Computed values

Calculations on Ti3P2S3 [P-62m] ((0001) biaxial strain, ε = -1%) with PBE yield a mean atomic volume of 16.7 Å^3/atom.
With rev-vdW-DF2, we obtain for PbAl2ZrO6 [R32] (remark: doubtful: it includes the strain energy of another functional's geometry) a ΔHf of -2.79 eV/atom.